{"compound": "KGdSe2", "space_group": "R-3m", "method": "TPSSh", "net magnetization [Bohr magnetons per atom]": 1.8}